First-principles data

## O interstitial near the amorphous Al2O3/bixbyite In2O3(001) interface, d = 2.7 Å from interface 2 (a-Al2O3 side), Al_1In_1O_1 neighbour shell at q = +2, Al_2In_2 at q = -2
TASK results
remark: one site in one model; one charge is only metastable; the glass itself may hold the carrier; its depth differs with its charge; the same calculation in HSE06 missed its lab check
EV-referenced ε(+1/0) of bixbyite In2O3: 0.34 eV